Simulation summary

DFT-PBEsol gives cubic ordered Si<sub>0.625</sub>Ge<sub>0.375</sub> (space group P-43m, cubic) (remark: doubtful) a ΔH<sub>mix</sub> from the Fd-3m end members Ge and Si of 20.11 meV per atom.